DFT results

When the reaction Ir(acac)(CO)2* → Ir(acac)(CO)* + CO* on Ir(111) (acac: acetylacetonate) is calculated with r2SCAN+rVV10//rev-vdW-DF2 (remark: the same calculation in rev-vdW-DF2 missed its lab check), the activation energy (Ea) relative to the adsorbed reactant state is 0.35 eV and the ETS − E(gas-phase reactant) is -3.22 eV.
When the reaction TaHF4* → TaF4* + H* on Al-terminated Al3Ta(110) is calculated with optB88-vdW//rev-vdW-DF2 (remark: the same calculation in rev-vdW-DF2 missed its lab check), the activation energy (Ea) relative to the adsorbed reactant state is 0.33 eV.
We ran optB88-vdW//rev-vdW-DF2 on the elementary step MoO2Br2* → MoOBr2* + O* on NH-covered Mo(110) with 7.1 preadsorbed NH per nm² (surface cell area 1.12 nm²) (remark: the same calculation in rev-vdW-DF2 missed its lab check on clean surfaces' barriers; the layer rearranges into a higher form than its reference, and a lower one may exist; the layer has a lower arrangement that the search missed; the search may have missed a lower arrangement of the layer) and found that its activation energy (Ea) relative to the adsorbed reactant state is 0.46 eV.
We ran optB88-vdW//rev-vdW-DF2 on the reaction Al(acac)* → Al* + acac* on Ru(10-15) (acac: acetylacetonate) (remark: the same calculation in rev-vdW-DF2 missed its lab check; the barrier may be too low, as DFT didn't follow the whole path) and found that its activation energy (Ea) relative to the adsorbed reactant state is 1.12 eV.
When cleavage of the bond between Al and CH3CH(CH2)CH3 in CpAl(CH3CH(CH2)CH3)2* yielding CpAl(CH3CH(CH2)CH3)* + CH3CH(CH2)CH3* on the Al/Rh-terminated RhAl(110) slab is calculated with RPBE//rev-vdW-DF2, the activation energy (Ea) relative to the adsorbed reactant state is 0.34 eV and the ETS − E(gas-phase reactant) is 0.25 eV.
We ran optB88-vdW//rev-vdW-DF2 on the reaction SiH2Cl* → SiHCl* + H* on Si-terminated MnP-type RhSi(011) (axes b < a < c) (remark: the same calculation in rev-vdW-DF2 missed its lab check) and found that its activation energy (Ea) relative to the adsorbed reactant state is 0.41 eV.
When the reaction HCl* → Cl* + H* on Mo/N-terminated β-Mo2N(001) is calculated with r2SCAN+rVV10//rev-vdW-DF2 (remark: the same calculation in rev-vdW-DF2 missed its lab check), the activation energy (Ea) relative to the adsorbed reactant state is 0.03 eV and the ETS − E(gas-phase reactant) is -0.50 eV.
We ran r2SCAN+rVV10//rev-vdW-DF2 on the reaction CHCHC* → C2H2* + C* on Ni/Si-terminated NiSi(010) (axes b < a < c) (remark: the same calculation in rev-vdW-DF2 missed its lab check; the barrier may be too low, as DFT didn't follow the whole path) and found that its activation energy (Ea) relative to the adsorbed reactant state is 1.36 eV.
When the reaction CH2CO* → CH2* + CO* on Pt(111) is calculated with r2SCAN+rVV10//rev-vdW-DF2 (remark: the same calculation in rev-vdW-DF2 missed its lab check), the activation energy (Ea) relative to the adsorbed reactant state is 0.96 eV and the ETS − E(gas-phase reactant) is -1.15 eV.
We ran rev-vdW-DF2 on the reaction Al(EtCp)(CH3)* → Al(CH3)* + (EtCp)* on Al-terminated RuAl(100) (remark: this method missed its lab check; only an estimate, as no saddle converged) and found that its activation energy (Ea) relative to the adsorbed reactant state is 0.89 eV.
When loss of one H atom from adsorbed SiH3N(CH3)2 to the surface, forming SiH2N(CH3)2* and H*, on Si-terminated CoSi2(111) is calculated with optB88-vdW//rev-vdW-DF2 (remark: the same calculation in rev-vdW-DF2 missed its lab check; the saddle is mainly another motion than the bond's breaking), the activation energy (Ea) relative to the adsorbed reactant state is 0.49 eV and the ETS − E(gas-phase reactant) is -0.54 eV.
When the reaction Ni(iPr-dad)* → Ni(CH3CH(CH3)NCHCHNC(CH3)CH3)* + H* on Ni(111) (iPr-dad: 1,4-diisopropyl-1,4-diazabutadiene) is calculated with RPBE//rev-vdW-DF2, the activation energy (Ea) relative to the adsorbed reactant state is 0.83 eV.